antiparallel PtSe2 homobilayer switching from AbC AcB to AbC BaC stacking by interlayer sliding, under a vertical pressure of 1 GPa, sites lettered from the bottom, anions in capitals by DFT-LDA (remark: not checked against measurements) → lattice constant a (taken from the isolated layer and kept fixed) 3.679 Å, change in the electrostatic potential jump, upper minus lower vacuum -240.0 mV, switchable 2D polarisation (half the magnitude of the change in vertical dipole per unit area) 1.063 pC/m, E_barrier for interlayer sliding 47.16 meV per unit cell, E_barrier/A for interlayer sliding 4.024 meV Å⁻², peak interlayer shear stress τ_max 956 MPa
perovskite BaTiO3 with 5 Hf for Ti in 8 formula units, one quasi-random cell, stress-free, space group Amm2, pseudocubic axes a ≤ b ≤ c by r2SCAN+rVV10 (remark: not checked against measurements) → unit-cell dimension a 4.082 Å, unit-cell dimension b 4.124 Å, unit-cell dimension c 4.124 Å, volume per f.u. 69.44 Å^3, average bond angle at the anions bridging octahedra 176.7 degrees, maximum deviation of the cell angles from 90° 0.1 degrees
Pca2₁ HfO2 with La on 3.12% and Ta on 3.12% of the cation sites, stress-free, one quasi-random Hf30LaTaO64 cell by r2SCAN+rVV10 → CN_eff(O) 3.4, mean bond distance of O to its bonded neighbours 2.130 Å
gaseous (SiMe2O)3, name: hexamethylcyclotrisiloxane by binary-encounter-Bethe (BEB) theory on Hartree-Fock orbitals with an ωB97M-V threshold → maximum total EI cross section 28.4 Å²
RuSi (space group Pm-3m, no. 221), hydrogen trapped by the silicon vacancy by RPBE on rescaled r2SCAN geometries (remark: not checked against measurements) → log10 of the vacancy concentration per host atom required to trap 50% of the H at 100 °C -16.2, log10 of the vacancy concentration per host atom required to trap 50% of the H at 400 °C -9.2, log10 of the vacancy concentration per host atom required to trap 50% of the H at 800 °C -6.0
one Fe atom on an unsupported 1H-MoS2 monolayer in which a single Mo is replaced with Re, at the transition state for passing through by r2SCAN+rVV10 → nearest-neighbour Fe–S distance 2.33 Å, energy penalty for distorting the sheet 3.07 eV
single Pb atom on freestanding monolayer h-BN with a tetravacancy (one B and its three nearest neighbours missing) by r2SCAN+rVV10 (remark: this method missed its lab check; the path didn't fully converge) → transition-state energy relative to the isolated atom, for passage through the sheet 2.04 eV, ΔE_TS for passing through the sheet (ref. bulk Pb) 5.14 eV, energy of the penetration transition state referenced to the adatom on the pristine sheet 2.57 eV
H2* + Cl* → HCl* + H* on an Ni/Si-terminated NiSi(111) slab by harmonic transition-state theory on r2SCAN+rVV10//rev-vdW-DF2 (remark: the same calculation in rev-vdW-DF2 missed its lab check on barriers) → log10 of the forward rate constant in s⁻¹ at 200 °C, per site at unit coverages -3.4, log10 of the forward rate constant in s⁻¹ at 300 °C, per site at unit coverages -1.3, log10 of the forward rate constant in s⁻¹ at 400 °C, per site at unit coverages 0.1, log10(k_rev/s⁻¹) at 300 °C, per site at unit coverages 7.8
gas-phase conversion of MoO2Br2 to MoO2(SiH3)Br via silylation by SiH4 with release of HBr by transition-state theory with Eckart tunneling on ωB97M-V//ωB97X-D3(BJ) (remark: not checked against measurements) → log10 k_HPL at 100 °C (k in cm³/molecule/s) -36.1, log10 k_HPL at 200 °C (k in cm³/molecule/s) -31.1, log10 k_HPL at 300 °C (k in cm³/molecule/s) -27.8, log10 k_HPL at 400 °C (k in cm³/molecule/s) -25.4
NH2/NH-terminated amorphous Si3N4 (4.3 NH2/nm², 4.3 NH/nm²), (ethylcyclopentadienyl)(pyrrolyl)ruthenium adsorbed on a full inhibitor layer of acetic acid (bound by AcOH + NH2* → C2H3O2* + NH3; 4.3 per nm²), less one molecule per cell,, 1.16 nm² cell by transition-state theory on rev-vdW-DF2//r2SCAN+rVV10 (remark: not checked against measurements; one patch of a glass that a learned potential made; the slab has a lower form; with estimated vibrations) → Arrhenius desorption activation energy of the intact molecule at 250 °C 0.79 eV, common logarithm of k_des in s⁻¹ for the molecularly adsorbed species leaving intact at 150 °C 8.5, common logarithm of k_des in s⁻¹ for the molecularly adsorbed species leaving intact at 250 °C 10.3, common logarithm of k_des in s⁻¹ for the molecularly adsorbed species leaving intact at 350 °C 11.5
gas-phase reaction AsMe2(CF3) → AsMe2 + CF3 by PBE0-D3(BJ) → length of the As-C bond to the dissociating ligand before dissociation 2.007 Å, summed Wiberg-Mayer bond order to the departing ligand 0.87, inverse compliance constant of the breaking bond 228 N/m, sum of Bader atomic charges over the leaving ligand in the reactant -0.44 e, electronic bond dissociation energy without fragment relaxation 295 kJ/mol
H-terminated Si(001)-(2×1) except at the reaction site, reaction SiH3* + H* → SiH2* + H2(g) (elimination from an adsorbed fragment; the group's H leaves with the other site's H, and its Si atom bonds to that site) at neighbouring atoms of two dimers in one row (Si-SiH3 and Si-H), 2.36 nm² cell by ωB97M-V//r2SCAN+rVV10 (remark: not checked against measurements) → overall reaction energy, products separated 1.42 eV, energy of reaction to the adsorbed products (desorption not included) 1.34 eV, E_des of the gaseous product 0.08 eV
gas-phase reaction WOF4 + HI → WOF3I + HF by ωB97M-V//ωB97X-D3(BJ) (remark: this method missed its lab check on activation energies) → activation enthalpy ΔH‡ at 298 K for the singlet pathway from isolated reactants 59.1 kJ/mol
gas-phase reaction BH2(NiPr2) → BH2 + NiPr2 by a collision-limit estimate on ωB97M-V//PBE0-D3(BJ) (remark: not checked against measurements) → upper-limit estimate of log10(k_∞ / s⁻¹) at T = 200 °C -41.2, upper-limit estimate of log10(k_∞ / s⁻¹) at T = 300 °C -30.6, upper-limit estimate of log10(k_∞ / s⁻¹) at T = 400 °C -23.2
bare Ru(0001) surface, reaction HfCl4 → HfCl3* + Cl* at a full inhibitor layer of trichloro(propyl)silane (bound by Si(nPr)Cl3 → SiC3H7Cl* + 2 Cl*; 1.3 per nm²), less one molecule per cell,, 1.57 nm² cell by r2SCAN+rVV10 (remark: an unconfirmed saddle; the inhibitors move aside, over an unknown barrier) → Bader atomic charge of the Hf atom taking part in the reaction, at the transition state 2.07 e, Bader atomic charge of the Cl atom taking part in the reaction, at the transition state -0.56 e
Al2O3 on GaAs(001) with As termination, mean line of the regular Ga atoms inside the GaAs in a stack by HSE06 ΔSCF (remark: one small model of the interface) → Ga 2p binding-energy shift from gaseous GaCl3, with the solid referenced to the VBM of GaAs and the gas to the vacuum level -9.68 eV
AlN (wurtzite), Zn content 25% and Sn content 25% of cation sites, stress-free, one quasi-random Al24Zn12Sn12N48 cell by r2SCAN+rVV10 → CN_eff(Al) 3.9, mean bond distance of Al to its bonded neighbours 1.901 Å, CN_eff(Zn) 3.9, mean bond distance of Zn to its bonded neighbours 2.031 Å, CN_eff(Sn) 3.9, mean bond distance of Sn to its bonded neighbours 2.052 Å
a free-standing (110) film of 12 cation layers cut from anatase (I41/amd) TiO2, bare by one-shot HSE06 on r2SCAN+rVV10 orbitals and geometries (remark: not checked against measurements; the k-mesh can miss a band edge) → energy from the valence band maximum to the vacuum level (average of both surfaces) 7.97 eV
bare Al(111) surface, reaction MoOCl4 → MoOCl3* + Cl* (dissociative adsorption), 1.10 nm² cell by r2SCAN+rVV10 (remark: this method missed its lab check on barriers; a lower path may exist; a structure isn't fully relaxed) → TS energy vs. separated reactants -2.57 eV, reverse activation barrier E_a(rev) 0.60 eV
InGaZnO4 in the amorphous phase, Ga atom (neighbours O at 1.79, 1.82 and 1.88 Å; nearest metal Zn at 3.10 Å; 1.86 Å from the defect) with the most spin in its sphere at an O vacancy (charge +1; the missing O was bonded to 1 In, 1 Ga and 2 Zn; nearest metals Ga at 1.9 Å, Zn at 2.0 Å, In at 2.5 Å, Zn at 2.6 Å and Zn at 3.3 Å) by DFT (r2SCAN) (remark: not checked against measurements; a learned potential made the glass; it may ionize in a larger cell; this method's Ga and In couplings were 30 to 70% too small in two measured radicals; the isotropic part lacks core polarization; this form is never the stable one in HSE06) → ⁶⁹Ga isotropic HFC constant 1107 MHz, principal ⁶⁹Ga hyperfine coupling constant of smallest magnitude 1057 MHz, intermediate-magnitude principal component of the gallium-69 hyperfine interaction 1061 MHz, principal ⁶⁹Ga hyperfine coupling constant of largest magnitude 1204 MHz
wurtzite GaN, nearest-neighbor Sc_Ga–V_Ga pair, net spin 2 μB at charge +1 and 3 μB at charge 0 by DD-r2SCAN (remark: may be a broken-symmetry spin state; the spin is unsure; the pair isn't bound at some charges; such values missed their lab check) → E(q = +1, R_eq of q = 0) − E(q = +1, R_eq of q = +1) 0.54 eV, electron–phonon coupling strength (Huang–Rhys factor) in charge state +1, from the geometry of charge state 0 13, effective mode energy in charge state +1, one-dimensional +1/0 configuration coordinate 35 meV, E(q = 0, R_eq of q = +1) − E(q = 0, R_eq of q = 0) 0.46 eV, electron–phonon coupling strength (Huang–Rhys factor) in charge state 0, from the geometry of charge state +1 11, effective mode energy in charge state 0, one-dimensional +1/0 configuration coordinate 34 meV
the gas-phase dissociative ionization e⁻ + Nb(SH)3 → Nb(SH)2⁺ + SH + 2 e⁻ by CCSD(T)//ωB97X-D3(BJ) (remark: not checked against measurements; the neutral has a lower form) → minimum energy thermochemically required for the reaction at 0 K 10.87 eV
clean (10-10)-oriented slab of wurtzite ZnO, reaction Zn(CH3COO)2* + 2 H* (on O) → Zn vacancy holding 2 H + Zn(CH3COO)2(g) at a top Zn atom (originally bonded to 3 O), 1.34 nm² cell by r2SCAN+rVV10 (remark: not checked against measurements; a state may be metastable) → E_des of the etch product 3.77 eV
gaseous InMe2I, name: iododimethylindium by ωB97M-V//ωB97X-D3(BJ) → cation energy change on optimisation from the neutral molecule's geometry -0.36 eV
Ca+Ta co-substituted ZrO2 with the tetragonal P42/nmc structure (cation-site fractions: 3.12% Ca, 6.25% Ta), stress-free, one quasi-random Zr29Ta2CaO64 cell by hybrid DFT (HSE06) (remark: the same calculation in r2SCAN+rVV10 missed its lab check) → mean strain-clamped static permittivity, electronic plus ionic 46.1, ε_min^S (static, smallest principal value) 19.9, intermediate principal value of the clamped static dielectric tensor 57.3, largest principal static dielectric constant at fixed strain 61.1
the reaction SiCl4* → SiCl3* + Cl* on Si-terminated HfSi(210) (axes b < c < a) by harmonic transition-state theory on rev-vdW-DF2 (remark: this method missed its lab check on barriers; the saddle is mainly another motion than the bond's breaking) → log10 of the forward rate coefficient in s⁻¹ at 200 °C 10.1, log10 of the forward rate coefficient in s⁻¹ at 300 °C 10.5, log10 of the forward rate coefficient in s⁻¹ at 400 °C 10.8, log10(k_rev/s⁻¹) at 300 °C, per site at unit coverages -9.4, log10 of the reactive sticking coefficient at 300 °C -0.4
amorphous SiO2 slab bearing 4.1 OH per square nanometer of surface, band of the rock of CH3 bonded to N (mixed with the antisymmetric N-C stretch of CH3 bonded to N; the 4th highest in wavenumber of 4 such; one mode per cell) at the reacting site after the step O-H* + O-Hf(C5H5)(NMe2)2* → (O)2Hf(C5H5)(NMe2)* + HNMe2 (earlier: HfCp(NMe2)3 binds at O-H and loses NMe2 as HNMe2), 1.5 nm² cell by r2SCAN+rVV10 (remark: one small patch, and a learned potential made the glass; the product may have lower forms) → participation of the named motion in the band 56 %
4H-SiC (space group P63mc), Sr on Si's site, 4H polytype, quasi-cubic (k) Si site, charge -2, no free-carrier scattering, 1e20 defects/cm³ by HSE06 (partly with r2SCAN force constants) + T-matrix and Boltzmann transport (remark: the same calculation in r2SCAN missed its lab check on dopants that give free carriers; the defect's scattering is probably a little low; may not be converged in the phonon mesh; from a small supercell, whose images affect the defect strongly) → κ_L (⊥ c, 300 K) 154 W m-1 K-1, phonon thermal conductivity parallel to the c-axis at room temperature 133 W m-1 K-1
(001)-oriented silicon strained −3.0% in plane, with its 2×1 surface capped by hydrogen, neutral Sb atom on Si's site, 2.22 nm² cell by r2SCAN+rVV10 → change in the cell's outward dipole (with Sb in the top atomic layer, without that site's H, from the slab with Sb in the ninth atomic layer) 0.04 e Å
tetragonal (P42/nmc) HfO2 doped with 50 at.% Zr (cation basis), stress-free, one quasi-random Hf16Zr16O64 cell by DFT-LDA (remark: not checked against measurements) → mean high-frequency relative permittivity 5.41
vacuum-separated HfO2 (100) slab containing 6 cation planes and constructed from the antipolar orthorhombic structure (space group Pbca), indexed on a 10.0 × 5.2 × 5.0 Å cell, at +3% biaxial strain, bare by r2SCAN+rVV10 (remark: not checked against measurements; it may have no barrier to the lower form; only metastable) → mean cation q_Bader (cation layer 1 from the surface, two-face average) 2.57 e, mean cation q_Bader (cation layer 2 from the surface, two-face average) 2.65 e, mean cation q_Bader (cation layer 3 from the surface, two-face average) 2.67 e
bare Ge(100) in the p(2×2) buckled-dimer reconstruction, surface Ge atom (bonded to H and 3 Ge; 0.5 Å below the adsorbate-free surface's top heavy atom) beside reacted AsH3 (split into AsH2 (on Ge) and H (on Ge)), coverage 0.78 per nm² by r2SCAN on r2SCAN+rVV10 geometries (remark: other products may be lower) → ground-state QTAIM charge of Ge 0.30 e, net Bader charge of the core-ionized germanium atom, core-hole charge included -0.01 e